DFT (r2SCAN) run on Sr₂PdAuP₂ (strontium palladium gold phosphide) (P6̄m2) finished: mean Bader basin volume (Sr) = 18.4 Å³, mean Bader basin volume (Pd) = 23.3 Å³, mean Bader basin volume (Au) = 26.1 Å³, mean Bader basin volume (P) = 24.6 Å³
DFT (r2SCAN) run on Gd₇LuO₁₂ (gadolinium lutetium oxide) (I2₁2₁2₁) finished: mean Bader basin volume (Gd) = 15.3 Å³, mean Bader basin volume (Lu) = 12.7 Å³, mean Bader basin volume (O) = 15.9 Å³
r2SCAN+U run on CaNi₂(PO₄)₂ (C2/c) finished: mean Bader basin volume (Ca) = 11.9 Å³, mean Bader basin volume (Ni) = 9.9 Å³, mean Bader basin volume (P) = 2.8 Å³, mean Bader basin volume (O) = 14.5 Å³
r2SCAN+U+rVV10 run on HgNpVI₆ (mercury neptunium vanadium iodide) (P312) finished: mean Bader basin volume (Hg) = 42.4 Å³, mean Bader basin volume (Np) = 21.3 Å³, mean Bader basin volume (V) = 13.3 Å³, mean Bader basin volume (I) = 46.8 Å³
DFT (r2SCAN) run on NaRa₄Bi₃O₁₂ (sodium radium bismuth oxide) (Im3̄m) finished: mean Bader basin volume (Na) = 7.6 Å³, mean Bader basin volume (Ra) = 26.4 Å³, mean Bader basin volume (Bi) = 12.3 Å³, mean Bader basin volume (O) = 14.6 Å³
r2SCAN+rVV10 run on CaGaAlSe₄ (calcium gallium aluminum selenide) (P4/nbm) finished: mean Bader basin volume (Ca) = 14.9 Å³, mean Bader basin volume (Ga) = 12.9 Å³, mean Bader basin volume (Al) = 6.1 Å³, mean Bader basin volume (Se) = 34.5 Å³
r2SCAN+U run on CaLaCoNbO₆ (Pc) finished: mean Bader basin volume (Ca) = 11.8 Å³, mean Bader basin volume (La) = 17.5 Å³, mean Bader basin volume (Co) = 9.0 Å³, mean Bader basin volume (Nb) = 8.7 Å³, mean Bader basin volume (O) = 12.9 Å³
DFT (r2SCAN) run on intermetallic YbMo₂Al₄ (I4/mmm) finished: mean Bader basin volume (Yb) = 15.5 Å³, mean Bader basin volume (Mo) = 21.7 Å³, mean Bader basin volume (Al) = 15.2 Å³
DFT (r2SCAN) run on Ca₂Pt₄Ga₃Ge (calcium platinum gallium germanide) (P4̄m2) finished: mean Bader basin volume (Ca) = 13.5 Å³, mean Bader basin volume (Pt) = 24.9 Å³, mean Bader basin volume (Ga) = 14.4 Å³, mean Bader basin volume (Ge) = 16.2 Å³
DFT (r2SCAN) run on intermetallic YMg₁₄Mn (Amm2) finished: mean Bader basin volume (Y) = 22.1 Å³, mean Bader basin volume (Mg) = 20.3 Å³, mean Bader basin volume (Mn) = 51.6 Å³
r2SCAN+U run on Cs₂PuI₆ (cesium plutonium iodide) (Fm3̄m) finished: mean Bader basin volume (Cs) = 43.7 Å³, mean Bader basin volume (Pu) = 20.8 Å³, mean Bader basin volume (I) = 53.8 Å³
r2SCAN+rVV10 run on RbAgZrCl₆ (rubidium silver zirconium chloride) (P3̄1c) finished: mean Bader basin volume (Rb) = 28.9 Å³, mean Bader basin volume (Ag) = 19.8 Å³, mean Bader basin volume (Zr) = 11.7 Å³, mean Bader basin volume (Cl) = 33.7 Å³
r2SCAN+rVV10 run on Cs2KCa2Br7 (I4/mmm) finished: mean Bader basin volume (Cs) = 41.0 Å³, mean Bader basin volume (K) = 26.9 Å³, mean Bader basin volume (Ca) = 13.0 Å³, mean Bader basin volume (Br) = 43.6 Å³
DFT (r2SCAN) run on Zr6Pd7Ga16 (Fm-3m) finished: mean Bader basin volume (Zr) = 16.1 Å³, mean Bader basin volume (Pd) = 18.8 Å³, mean Bader basin volume (Ga) = 15.6 Å³
r2SCAN+U+rVV10 run on BiCu3O2(SeO3)2I (Pmmn) finished: mean Bader basin volume (Bi) = 18.0 Å³, mean Bader basin volume (Cu) = 10.2 Å³, mean Bader basin volume (Se) = 15.8 Å³, mean Bader basin volume (I) = 40.3 Å³, mean Bader basin volume (O) = 13.2 Å³
DFT (r2SCAN) run on intermetallic SrPt₂Al₅ (Immm) finished: mean Bader basin volume (Sr) = 18.9 Å³, mean Bader basin volume (Pt) = 39.2 Å³, mean Bader basin volume (Al) = 11.0 Å³
DFT (r2SCAN) run on intermetallic Ti₅ZnGa₃ (P6₃/mcm) finished: mean Bader basin volume (Ti) = 12.1 Å³, mean Bader basin volume (Zn) = 16.7 Å³, mean Bader basin volume (Ga) = 21.6 Å³
DFT (r2SCAN) run on intermetallic VRu₂Zn (Cmcm) finished: mean Bader basin volume (V) = 9.1 Å³, mean Bader basin volume (Ru) = 16.6 Å³, mean Bader basin volume (Zn) = 10.7 Å³
DFT (r2SCAN) run on Pd6ZnAl (Cmmm) finished: mean Bader basin volume (Pd) = 16.6 Å³, mean Bader basin volume (Zn) = 10.9 Å³, mean Bader basin volume (Al) = 6.3 Å³
r2SCAN+rVV10 run on CeAg3Cl7 (Cm) finished: mean Bader basin volume (Ag) = 19.9 Å³, mean Bader basin volume (Ce) = 18.0 Å³, mean Bader basin volume (Cl) = 28.1 Å³
r2SCAN+U run on Ba₅V₅O₁₄ (barium vanadium oxide) (P1) finished: mean Bader basin volume (Ba) = 22.3 Å³, mean Bader basin volume (V) = 7.8 Å³, mean Bader basin volume (O) = 13.5 Å³
DFT (r2SCAN) run on intermetallic La₄Mg₃Ga (P4/mmm) finished: mean Bader basin volume (La) = 30.5 Å³, mean Bader basin volume (Mg) = 29.5 Å³, mean Bader basin volume (Ga) = 32.0 Å³
DFT (r2SCAN) run on TaNi12Ge3 (P4/mmm) finished: mean Bader basin volume (Ta) = 12.1 Å³, mean Bader basin volume (Ni) = 10.9 Å³, mean Bader basin volume (Ge) = 12.6 Å³
DFT (r2SCAN) run on intermetallic Ba₆Ag₃Au (P2₁/m) finished: mean Bader basin volume (Ba) = 41.1 Å³, mean Bader basin volume (Ag) = 45.3 Å³, mean Bader basin volume (Au) = 44.6 Å³